PBEsol on HSE06 geometries predicts that the Ge-F pair (GeSi–FC) in 4H-silicon carbide (4H polytype, charge 0, spin 1/2, on the hexagonal site of Si and the quasi-cubic site of C, about C1 symmetry, nucleus: Si with 4 C at 1.86 to 1.89 Å, 3.33 Å from the atom with the most spin) has a Voronoi spin population of the atom of 0.018 electrons.